Calculated properties

## wurtzite zinc sulfide
GW (G0W0@PBEsol) results
theoretical direct band gap: 3.182 eV
expt.: band gap 3.91 eV (2H, 2 K, gap at Gamma)

## orthorhombic ZnSnSSe (space group Amm2), at 6 GPa
WC results
density of states within about 0.2 eV of the Fermi energy: 0.243 states/eV per atom
average band velocity magnitude at E_F: 5.060 10⁵ m/s